Q: What does PBE0-D3(BJ) give for gaseous Hf(NMe2)3(NC4H8) (NC4H8: pyrrolidino)?
A: The shortest Hf-N distance (centre to ligand) is 2.032 Å, the longest Hf-N distance (centre to ligand) is 2.039 Å, the intrinsic atomic orbital charge on the central Hf is 1.37 e and the Bader charge on the central Hf is 2.45 e.

Q: What does PBE0-D3(BJ) give for gaseous Hf(NMe2)4(PH3)?
A: The shortest Hf-N distance (centre to ligand) is 2.043 Å, the longest Hf-N distance (centre to ligand) is 2.055 Å, the Hf-P distance (centre to ligand) is 2.984 Å, the intrinsic atomic orbital charge on the central Hf is 1.31 e and the Bader charge on the central Hf is 2.45 e.

Q: What does ωB97X-D3(BJ) give for gaseous Hf(NEtMe)4⁺ (doublet, cation of: tetrakis(ethylmethylamido)hafnium (TEMAH))?
A: The shortest Hf-N distance (center to ligand) is 2.007 Å, the longest Hf-N distance (center to ligand) is 2.280 Å, the smallest N-Hf-N angle is 105 degrees and the largest N-Hf-N angle is 116 degrees.

Q: What does ωB97X-D3(BJ) give for gaseous Hf(NMe2)3(OMe)⁺ (doublet, cation of: tris(dimethylamido)(methoxo)hafnium)?
A: The shortest Hf-N distance (center to ligand) is 2.001 Å, the longest Hf-N distance (center to ligand) is 2.239 Å, the Hf-O distance is 1.909 Å, the smallest N-Hf-N angle is 99 degrees, the largest N-Hf-N angle is 116 degrees and the smallest N-Hf-O angle is 105 degrees.

Q: What does ωB97X-D3(BJ) give for gaseous Hf(NMe2)3(OiPr)⁺ (doublet, cation of: tris(dimethylamido)(isopropoxo)hafnium)?
A: The shortest Hf-N distance (center to ligand) is 2.000 Å, the longest Hf-N distance (center to ligand) is 2.244 Å, the Hf-O distance is 1.904 Å, the smallest N-Hf-N angle is 100 degrees, the largest N-Hf-N angle is 115 degrees and the smallest N-Hf-O angle is 105 degrees.

Task: estimate the PBE0-D3(BJ) result for gaseous Hf(NMe2)4(SMe2).
Answer: shortest Hf-N distance (centre to ligand) 2.053 Å, longest Hf-N distance (centre to ligand) 2.063 Å, Hf-S distance (centre to ligand) 2.922 Å, intrinsic atomic orbital charge on the central Hf 1.31 e and Bader charge on the central Hf 2.46 e

Task: estimate the ωB97X-D3(BJ) result for gaseous Hf(NH2)2(NMe2)2⁺ (doublet, cation of: diamidobis(dimethylamido)hafnium).
Answer: shortest Hf-N distance (center to ligand) 1.997 Å, longest Hf-N distance (center to ligand) 2.233 Å, smallest N-Hf-N angle 96 degrees and largest N-Hf-N angle 116 degrees

Q: What does PBE0-D3(BJ) give for gaseous Hf(NMe2)3(dmae) (dmae: 2-dimethylaminoethoxo)?
A: The shortest Hf-N distance (centre to ligand) is 2.047 Å, the longest Hf-N distance (centre to ligand) is 2.592 Å, the Hf-O distance (centre to ligand) is 1.990 Å, the intrinsic atomic orbital charge on the central Hf is 1.43 e and the Bader charge on the central Hf is 2.52 e.